Crystal, Space group, Case, Theory, Result
orthorhombic tricobalt boride (Co3B), #62, "(100) face, 5.1 Å film", r2SCAN, density of electronic states g(E) within roughly 0.2 eV on either side of the Fermi level 0.670 states/eV per atom; DOS spin polarization near E_F -41.24 %; maximum local spin moment 1.900 μ_B
karrooite (magnesium dititanate), -, "Se_Mg, 1 in 6", r2SCAN, a-axis length 3.737 Å; lattice parameter b 9.810 Å; length of lattice vector c 10.06 Å; average nearest-neighbor distance at the 6-coordinate dopant site 2.484 Å; relative change in mean atomic volume 1.580 %